DFT results

At the r²SCAN level, LuAlTa₂O₈ (P2/m, monoclinic) shows a volume of 11.5 Å³ per atom. At the rMS-RPBEl level, WHfVO₆ (P312, trigonal) (remark: not the ground state) shows a volume of 11.3 Å³ per atom. According to rMS-RPBEl, MgNbCuNi (F-43m, cubic) has a volume of 14.4 Å³ per atom. At the LDA level, ScAlN2 (P4/mmm) (+2.4% biaxial strain in the (001) plane) shows a volume of 10.0 Å³ per atom.